1. Sr4Zn3Ga in Pmm2, neutral V_Sr (next to 4 Ga and 3 Zn), 32 atoms per supercell: r²SCAN density of states within about 0.4 eV of the Fermi level 0.752 states/eV per atom
2. Sc4SnSe3 in Cmmm: r²SCAN volume 21.7 Å³ per atom
3. Pb5Se4Te in I4/mmm, (001) surface, 15.4 Å film: LDA ionization potential 4.71 eV
4. Ti3InS6 in R-3, Sc_In, substituted fraction x = 1/4: GFN1-xTB (tight binding) density of states within about 0.4 eV of the Fermi level 2.143 states/eV per atom
5. ZrTi2Re8Al in P3m1: LDA (remark: doubtful: it includes the strain energy of another functional's geometry) energy of formation -0.16 eV per atom
6. BaCaZnS3 in Cmcm, neutral V_Ca, 36 atoms per supercell: r²SCAN mean outward shift of the defect site's first shell of neighbours 0.045 Å, largest shift of a host atom 0.136 Å
7. Mg3Zr2Ga3 in Pmmm, Li_Mg (site 1 of 3), substituted fraction x = 1/12: GGA-PBEsol substitution energy -0.05 eV
8. Sr2InAs2(100) surface in Cmc21, slab thickness = 4.3 Å: GGA-PBEsol mean distance to the nearest neighbour 2.839 Å, distance between the film's outermost nuclei 3.339 Å, shortest distance between two atoms 2.647 Å
9. InAl6N7 in Imm2: r²SCAN lattice constant a 3.142 Å, lattice constant b 22.16 Å, lattice constant c 4.444 Å
10. Zr2Mo3Ge4 in P21/c, (010) surface, 10.2 Å film: HSEsol work function 3.75 eV
11. LaYSc6 in P-6m2, neutral V_Sc (site 2 of 2), 24 atoms per supercell: HSE06 density of states within about 0.4 eV of the Fermi level 1.187 states/eV per atom
12. Ti5Re2Mo in Pmm2: GGA-PBEsol energy of formation -0.19 eV per atom
13. zincblende MgSe: HSE06 hole mass (harmonic mean over directions) 0.533 m_e
14. HgP2 in Cm: MS-PBEl hole mass (harmonic mean over directions) 1.609 m_e
15. Sr2Pd4InAs3 in C222, Co substituting for Pd (site 1 of 3), 1 in 12: r2SCAN+rVV10 density of states within about 0.4 eV of the Fermi level 0.496 states/eV per atom, spin polarisation near the Fermi level -1.42 %, net spin moment of the cell 2.011 μB, largest spin moment on one atom 1.823 μB
16. NaCl-type CdSe, Cu_Cd, substituted fraction x = 1/16: LDA (remark: doubtful: it includes the strain energy of another functional's geometry) substitution energy 1.21 eV